DFT results

HSE12s run on LaCuGa2 [R-3m] finished: volume per atom = 21.3 Å3/atom
MACE-MPA-0 (machine-learned potential) run on L10 NiPd [P4/mmm] finished: volume per atom = 13.4 Å3/atom